First-principles data

* Tl3Sr in P6_3/mmc: DFT-r2SCAN density ρ 9.60 g cm⁻³, formation energy with respect to competing phases 18 meV atom⁻¹, cohesive energy per atom 2.33 eV per atom, DOS(EF) 0.61 per eV per atom
* PtSc6Cl10 in P-1: r²SCAN+rVV10 mean atomic volume 23.4 Å³ per atom
* antimony selenide bromide in Pnma: r²SCAN+D4 effective mass of electrons 0.39 m₀
* IrSr2N3 in Immm: rev-vdW-DF2 density ρ 7.16 g cm⁻³, formation energy with respect to competing phases 189 meV atom⁻¹, DOS(EF) 0.75 per eV per atom
* AlCa2LiC2 in Ibam: r²SCAN+rVV10 calculated minimum direct band gap 0.90 eV
* ZnTbSbTe in P3m1: DFT-r2SCAN density ρ 6.65 g cm⁻³, formation energy with respect to competing phases 39 meV atom⁻¹
* Al2Ti in I4_1/amd: DFT-r2SCAN density ρ 3.59 g cm⁻³, formation energy with respect to competing phases -20 meV atom⁻¹, cohesive energy per atom 4.43 eV per atom, DOS(EF) 0.33 per eV per atom; vs measured: density 3.512 g/cm³ (X-ray density)
* Ga4GeSiS4 in P3m1: r²SCAN+D4 electron DOS mass 0.23 m₀, minimum interband spacing to the next-higher band over near-edge electron states 0.35 eV, lightest principal electron mass 0.22 m₀, electron effective mass in the heaviest direction 0.29 m₀, energy separation to the next conduction band at the CBM 0.47 eV, density of states effective mass of holes mdh 1.16 m₀
* Cd4AgKAs2 in R-3m: DFT-PBE formation enthalpy -0.20 eV per atom
* Sr2AgAu in Amm2: DFT-r2SCAN density ρ 6.56 g cm⁻³, formation energy with respect to competing phases -1 meV atom⁻¹, DOS(EF) 0.62 per eV per atom
* Sr3GeO in Pnma, temperature: 300: Boltzmann equation in PET-MAD, on a structure that the potential relaxed and DFT didn't isotropic average of the lattice thermal conductivity κl at 300 K from MLP-based BTE calculations 2.38 W/(m K), κph at 300 K along the most thermally conductive direction, from the BTE using a machine learning potential (MLP) 2.59 W/(m K), MLIP-BTE phonon thermal conductivity at 300 K, minimised over all directions 2.21 W/(m K), max/min LTC anisotropy at 300 K (MLIP-BTE) 1.17, κL,avg (300 K, isotopically pure, BTE, MLIP) 2.40 W/(m K), average phonon linewidth as a percentage of frequency at 300 K from a BTE calculation with a machine learning potential (MLP) 2.2 %
* InGe7 in P-43m: DFT-r2SCAN formation enthalpy 0.10 eV per atom